Relaxed structures from a DFT study of the aqueous cleavage of the Si-O bond of SiF3-OZr(OH)3 (a cluster model of a silicate of Zr) by HF2⁻; 3 further explicit waters

They can include metastable forms and fragments. Learned potentials proposed many of the starting structures.

The reactants' complex (5 F, 10 H, 7 O, 1 Si and 1 Zr atoms, charge -1, singlet), relaxed in B3LYP-D4 in a continuum of water:
24
pbc="F F F"
O -0.692 -1.658 -2.544
Zr 0.186 -0.336 -1.372
O 1.431 -1.925 -0.415
O 1.681 0.263 -2.511
O -1.067 1.289 -1.572
Si -2.04 2.42 -1.107
F -2.568 3.319 -2.315
F -1.39 3.453 -0.08
F -3.358 1.886 -0.383
F -0.87 0.75 2.093
F 2.692 -0.871 1.406
O 0.877 -0.845 3.417
O -1.316 -0.903 0.279
O 1.036 0.852 0.39
H -1.409 -2.303 -2.467
H 0.979 -2.731 -0.123
H 2.426 0.875 -2.454
H 2.006 -1.584 0.379
H 0.2 -0.258 3.007
H 1.583 -0.897 2.731
H -1.237 -0.286 1.09
H -1.264 -1.812 0.613
H 1.773 0.343 0.83
H 0.34 0.958 1.109

The products' complex (5 F, 10 H, 7 O, 1 Si and 1 Zr atoms, charge -1, singlet), relaxed in B3LYP-D4 in a continuum of water:
24
pbc="F F F"
O 0.497 2.786 -1.814
Zr 0.533 1.624 -0.193
O -1.005 0.228 -1.215
O -1.468 2.476 0.481
O 1.904 0.264 -0.671
Si 0.535 -3.182 -0.273
F -0.224 -2.342 0.999
F 1.962 -2.502 0.17
F 1.315 -4.022 -1.506
F -2.068 1.288 2.543
F 0.129 -4.589 0.444
O 1.557 2.856 1.006
O -0.474 -2.402 -1.346
O 0.02 0.296 1.584
H -0.042 2.805 -2.615
H -0.838 -0.752 -1.243
H -1.496 3.441 0.572
H 2.104 -0.618 -0.324
H 2.041 2.648 1.817
H -1.816 2.066 1.366
H -1.938 0.344 -0.978
H -0.337 -2.641 -2.275
H -0.07 -0.662 1.398
H -0.822 0.59 2.072

An intermediate (5 F, 10 H, 7 O, 1 Si and 1 Zr atoms, charge -1, singlet), relaxed in B3LYP-D4 in a continuum of water:
24
pbc="F F F"
O -1.125 1.762 1.85
Zr -0.09 1.36 0.131
O 0.95 -0.233 1.454
O -1.085 2.439 -1.215
O 0.91 0.076 -1.385
Si 1.375 -1.62 -1.871
F -0.158 -2.164 -1.3
F 1.998 -1.867 -0.275
F 1.795 -3.204 -2.277
F 2.883 -1.036 -2.375
F 0.719 -1.349 -3.408
O 1.485 2.535 0.357
O -2.39 -0.537 2.48
O -1.597 -0.346 -0.092
H -0.673 2.178 2.599
H 1.398 -0.932 0.912
H -1.894 2.265 -1.714
H -1.984 -0.631 0.775
H 2.36 2.487 0.764
H -2.001 0.376 2.42
H -3.332 -0.408 2.664
H 0.371 -0.696 2.081
H -1.184 -1.134 -0.521
H 1.269 0.679 -2.054

An intermediate (5 F, 10 H, 7 O, 1 Si and 1 Zr atoms, charge -1, singlet), relaxed in B3LYP-D4 in a continuum of water:
24
pbc="F F F"
O 0.487 -2.502 1.552
Zr -0.324 -0.778 0.988
O 1.014 -0.643 -0.849
O -1.57 -1.86 -0.586
O 0.952 0.553 1.737
Si 2.133 1.671 1.72
F 3.658 1.289 2.194
F 1.811 2.222 3.292
F 1.841 3.185 1.155
F -2.477 -0.087 -2.115
F 2.622 1.251 0.099
O -1.343 0.993 -0.112
O -0.12 -0.215 -3.225
O -1.828 -0.724 2.295
H 1.191 -3.058 1.194
H 1.689 0.053 -0.678
H -2.031 -1.251 -1.255
H 0.122 0.643 -3.604
H -0.748 1.709 -0.383
H -2.239 -2.472 -0.241
H 0.628 -0.467 -1.756
H -1.06 -0.113 -2.913
H -2.562 -0.11 2.429
H -1.846 0.711 -0.939

An intermediate (5 F, 10 H, 7 O, 1 Si and 1 Zr atoms, charge -1, singlet), relaxed in B3LYP-D4 in a continuum of water:
24
pbc="F F F"
O 1.926 0.728 0.599
Zr -0.101 0.392 1.351
O 0.096 2.013 2.46
O -2.277 0.126 1.421
O 0.055 -1.07 -0.281
Si 0.722 -1.319 -1.983
F 0.202 0.277 -2.372
F 1.287 -1.548 -3.566
F 1.238 -2.874 -1.521
F -3.313 1.653 -0.122
F -0.802 -1.932 -2.425
O 0.127 -0.997 2.731
O 2.267 -0.61 -1.474
O -0.793 1.685 -0.389
H 2.312 1.616 0.566
H 0.31 2.947 2.333
H -2.729 0.003 2.269
H -0.384 -1.887 0.004
H -0.08 -1.935 2.838
H -2.844 0.771 0.799
H 2.158 0.209 -0.283
H 2.932 -1.292 -1.3
H -0.513 1.264 -1.237
H -1.798 1.781 -0.419

An intermediate (5 F, 10 H, 7 O, 1 Si and 1 Zr atoms, charge -1, singlet), relaxed in B3LYP-D4 in a continuum of water:
24
pbc="F F F"
O 2.378 1.037 1.218
Zr 0.471 0.586 1.592
O -0.005 2.046 2.871
O -1.811 0.317 1.382
O 0.259 -1.006 0.023
Si 0.771 -1.457 -1.622
F 1.325 0.137 -1.863
F 1.064 -1.814 -3.242
F 0.116 -2.995 -1.365
F -2.214 0.891 -1.062
F 2.298 -1.953 -1.136
O 0.718 -0.903 2.908
O -0.95 -0.897 -2.207
O 0.074 1.878 -0.297
H 2.751 1.658 0.577
H -0.856 2.365 3.2
H -2.354 0.866 1.969
H -0.194 -1.763 0.427
H 0.945 -1.823 2.716
H -2.123 0.5 0.442
H -1.003 -0.734 -3.163
H -1.473 -0.145 -1.725
H 0.657 1.512 -0.997
H -0.841 1.697 -0.647

An intermediate (5 F, 10 H, 7 O, 1 Si and 1 Zr atoms, charge -1, singlet), relaxed in B3LYP-D4 in a continuum of water:
24
pbc="F F F"
O -2.528 0.12 -2.33
Zr -1.005 -0.466 -1.212
O -0.009 -1.574 -2.534
O -1.927 -1.868 -0.113
O 0.862 -0.65 0.182
Si 1.342 -1.679 1.414
F 2.706 -2.57 1.277
F 2.228 -0.457 2.161
F 0.473 -2.955 0.715
F 1.985 1.602 -0.175
F 0.429 -1.833 2.763
O 0.143 1.418 -1.862
O 0.236 2.651 1.422
O -1.585 1.005 0.451
H -3.207 0.806 -2.274
H 0.809 -2.081 -2.442
H 0.937 1.617 -1.262
H 1.376 0.223 0.147
H -0.382 2.232 -1.912
H -1.365 -2.538 0.312
H 0.457 2.445 2.343
H 1.003 2.313 0.882
H -0.914 1.637 0.858
H -2.062 0.6 1.191

An intermediate (5 F, 10 H, 7 O, 1 Si and 1 Zr atoms, charge -1, singlet), relaxed in B3LYP-D4 in a continuum of water:
24
pbc="F F F"
O 0.514 -3.119 -0.818
Zr -0.379 -1.305 -0.642
O 1.449 -1.003 0.81
O -1.459 -1.637 1.239
O -0.534 0.626 -0.351
Si 0.107 2.178 -0.162
F 0.691 3.738 0.178
F 1.169 2.027 -1.515
F -1.105 2.886 -1.117
F -1.627 0.367 2.617
F 1.383 1.589 0.883
O 1.078 -0.553 -2.229
O -0.98 2.385 1.375
O -1.923 -1.605 -1.892
H 1.393 -3.47 -0.628
H 2.306 -1.384 0.566
H -1.294 -2.423 1.782
H -0.663 3.045 2.011
H 1.929 -0.994 -2.377
H -1.536 -0.801 1.866
H 1.58 -0.028 0.919
H -1.238 1.522 1.901
H -2.118 -2.447 -2.327
H 1.256 0.409 -2.088

An intermediate (5 F, 10 H, 7 O, 1 Si and 1 Zr atoms, charge -1, singlet), relaxed in B3LYP-D4 in a continuum of water:
24
pbc="F F F"
O -2.665 -1.587 -0.903
Zr -0.74 -0.928 -0.832
O -1.056 0.933 -2.01
O -0.052 -2.032 -2.364
O 0.877 -0.171 -0.054
Si 1.885 0.273 1.257
F 0.529 1.007 2.1
F 2.847 0.723 2.595
F 2.231 1.813 0.532
F 3.263 -0.418 0.533
F 1.529 -1.236 2.08
O -1.677 0.36 0.906
O 0.416 2.886 -1.117
O -0.359 -2.48 0.774
H -3.414 -1.539 -0.296
H -0.506 1.728 -1.704
H 0.874 -2.082 -2.639
H 1.097 2.481 -0.527
H -0.931 0.66 1.486
H -2.355 -0.026 1.479
H 0.915 3.354 -1.803
H -1.956 1.244 -2.192
H -1.086 -2.837 1.308
H 0.335 -2.126 1.391
